According to DFT (PBEsol), Ga2Pu in No. 191 (+2.25% (11-20) biaxial strain, out-of-plane dimension fixed) has a density of states N(E) averaged over approximately E_F ± 0.2 eV of 2.074 states/eV per atom, a ⟨v_F⟩ of 1.379 10⁵ m/s, a DOS spin polarization near E_F of 70.33 %, a maximum local spin moment of 5.261 μ_B, an E(ε) − E(0) of 9.236 meV/atom and a mean in-plane stress (negative in compression) of 3.667 GPa.